Calculated properties

DFT (LDA) gives Rb2TlCO3F (P21/m) a ΔE_f of -2.03 eV per atom.
MACE-MPA-0 (machine-learned potential) predicts that BaAuO2 (C2/m) has a ΔE_f of -1.57 eV per atom.
PET-OMAD-S (machine-learned potential) gives InGa2As3 (P63mc) a ΔE_f of -0.25 eV per atom.
PET-MAD-S 1.6 (machine-learned potential) gives monoclinic SrCa2PbTeSe3 (Pm) a ΔE_f of -1.82 eV per atom.